Calculated properties

With DFT-HSE06, we obtain for a neutral vacancy on the Cl sublattice in cubic RbMgCl$_{3}$ (40-atom supercell, elemental reference states) a formation energy of 4.5 eV.

Calculations on a neutral vacancy on the Al sublattice (site 1 of 2) in defect chalcopyrite HgAl$_{2}$S$_{4}$ (35-atom supercell, elemental reference states) with PET-OMat-S (machine-learned potential) yield a formation energy of 6.1 eV.

With rev-vdW-DF2, we obtain for a neutral vacancy on the Pt sublattice in Ba$_{2}$Pt$_{6}$BSb in #166 (30-atom supercell, elemental reference states) (remark: doubtful: it includes the strain energy of another functional's geometry) a formation energy of 0.6 eV.

Calculations on a neutral vacancy on the Np sublattice in Np$_{3}$Se$_{4}$ in #220 (28-atom simulation cell, Np-rich chemical potentials) with DFT (LDA) (remark: doubtful: it includes the strain energy of another functional's geometry) yield a formation energy of 0.1 eV.

Calculations on a neutral vacancy on the S sublattice in V$_{2}$S in #129 (24-atom simulation cell, V-rich chemical potentials) with DFT (LDA) (remark: doubtful: it includes the strain energy of another functional's geometry) yield a formation energy of 0.9 eV.

With MACE-MPA-0 (machine-learned potential), we obtain for a neutral O vacancy in PbB2ZrO6 in R-3 (30-atom cell, from the pure elements) a formation energy of 6.4 eV.

With optB88-vdW, we obtain for a neutral Ti vacancy in Ti2Pt9In in P4/mmm (24-atom cell, from the pure elements) (remark: doubtful: it includes the strain energy of another functional's geometry) a formation energy of 4.0 eV.

With DFT-PBEsol, we obtain for a neutral vacancy on the Ni sublattice (site 4 of 5) in MoNi$_{14}$Ge in #123 (32-atom supercell, elemental reference states) a formation energy of 1.3 eV.

With DFT-r2SCAN, we obtain for a neutral vacancy on the Hf sublattice in MgSc$_{2}$Hf in #166 (36-atom supercell, elemental reference states) a formation energy of 2.3 eV.

Calculations on a neutral vacancy on the H sublattice (site 1 of 2) in Li$_{2}$H$_{4}$O$_{2}$BrI in #25 (40-atom supercell, elemental reference states) with DFT (LDA) (remark: doubtful: it includes the strain energy of another functional's geometry) yield a formation energy of 2.6 eV.

With SCAN+rVV10, we obtain for a neutral vacancy on the Na sublattice (site 1 of 2) in Na$_{2}$ScSbTe$_{4}$ in #10 (32-atom supercell, elemental reference states) (remark: doubtful: it includes the strain energy of another functional's geometry) a formation energy of 2.3 eV.

With DFT-HSE06, we obtain for neutral antisite Al on the Sb sublattice (site 3 of 3) in Ga$_{6}$AlAsSb$_{6}$ in #44 (28-atom supercell, elemental reference states) (remark: doubtful: it includes the strain energy of another functional's geometry) a formation energy of 2.4 eV.

Calculations on a neutral vacancy on the Si sublattice (next to 5 Fe and 3 Mn) in MnFeSi in #156 (36-atom supercell, elemental reference states) with optPBE-vdW (remark: not the ground state; doubtful: it includes the strain energy of another functional's geometry) yield a formation energy of 4.2 eV.

With PET-OMat-S (machine-learned potential), we obtain for neutral antisite Al on the Si sublattice in AlSi$_{2}$O$_{6}$ in #21 (36-atom supercell, elemental reference states) a formation energy of 2.4 eV.

With r2SCAN+rVV10, we obtain for a neutral P interstitial in GaAl6PAs6 in R3m (42-atom cell, from the pure elements) (remark: doubtful: it includes the strain energy of another functional's geometry) a formation energy of 2.8 eV.

With DFT-PBEsol, we obtain for a neutral F vacancy in Rb2CaNiF6 in Fm-3m (30-atom cell, from the pure elements) a formation energy of 5.0 eV.

With DFT-r2SCAN, we obtain for a neutral vacancy on the S sublattice (site 1 of 3) in CaBiBS$_{4}$ in #2 (28-atom supercell, elemental reference states) (remark: doubtful: it includes the strain energy of another functional's geometry) a formation energy of 3.2 eV.

Calculations on a neutral vacancy on the Mo sublattice in ordered W$_{0.25}$Mo$_{0.75}$ in #223 (32-atom simulation cell, W-rich chemical potentials) with DFT-r2SCAN yield a formation energy of 3.8 eV.

With DFT-PBEsol, we obtain for a neutral Hf-on-Mo antisite in HfMoSb in I4/mmm (30-atom cell, from the pure elements) a formation energy of 0.2 eV.

With DFT (LDA), we obtain for a neutral Sn-on-Ge antisite (next to 3 Ge and 1 Sn) in Sn2Ge3 in I41 (30-atom cell, Sn-rich) (remark: doubtful: it includes the strain energy of another functional's geometry) a formation energy of -0.1 eV.

With DFT-PBEsol, we obtain for a neutral vacancy on the Ge sublattice (site 7 of 7) in ordered Ge$_{3.5}$Si$_{2.5}$C in #160 (42-atom supercell, elemental reference states) a formation energy of 2.0 eV.

Calculations on a neutral O self-interstitial in BaZnO$_{2}$ in #63 (32-atom supercell, elemental reference states) with DFT-r2SCAN yield a formation energy of 0.5 eV.

With DFT-HSE06, we obtain for a neutral interstitial H atom in BaSbAs$_{2}$ in #12 (32-atom supercell, elemental reference states) (remark: doubtful: it includes the strain energy of another functional's geometry) a formation energy of 1.0 eV.

With DFT-PBEsol, we obtain for a neutral interstitial B atom in Mg$_{3}$Y$_{3}$AuAgCu in #143 (27-atom supercell, elemental reference states) a formation energy of 1.0 eV.

Calculations on a neutral vacancy on the Ag sublattice in a sheet of Ag$_{2}$HfCl$_{6}$ (36-atom supercell, elemental reference states) with r2SCAN+D3(BJ) (remark: doubtful: it includes the strain energy of another functional's geometry) yield a formation energy of 1.1 eV.

Calculations on a neutral vacancy on the Ga sublattice in ordered In$_{0.5}$Ga$_{0.5}$BAs$_{2}$ in #1 (32-atom supercell, elemental reference states) with r2SCAN+D3(BJ)-ATM yield a formation energy of 2.4 eV.

With DFT-HSE06, we obtain for neutral antisite Ru on the Pt sublattice in Ru$_{5}$Pt in #189 (36-atom simulation cell, Ru-rich chemical potentials) (remark: doubtful: it includes the strain energy of another functional's geometry) a formation energy of -0.1 eV.

Calculations on a neutral vacancy on the Se sublattice in YScSe$_{2}$ in #164 (36-atom supercell, elemental reference states) with TM (remark: doubtful: it includes the strain energy of another functional's geometry) yield a formation energy of 4.7 eV.

With DFT-PBEsol, we obtain for a neutral Co-on-Mg antisite in MgTi2Ir2Co2Al in P-4m2 (32-atom cell, from the pure elements) a formation energy of 1.1 eV.

With DFT-PBEsol, we obtain for a neutral vacancy on the C sublattice (site 2 of 6) in TiSi$_{2}$C$_{3}$ in #8 (48-atom supercell, elemental reference states) a formation energy of 2.5 eV.

Calculations on a neutral Al-on-As antisite (site 3 of 5) in In2Al3As5 in Cm (30-atom cell, from the pure elements) with DFT (LDA) (remark: doubtful: it includes the strain energy of another functional's geometry) yield a formation energy of 3.2 eV.

With DFT-HSE06, we obtain for a neutral vacancy on the Bi sublattice (12-fold site) in Ba$_{5}$Bi$_{2}$O$_{2}$ in #123 (36-atom supercell, elemental reference states) (remark: doubtful: it includes the strain energy of another functional's geometry) a formation energy of 3.7 eV.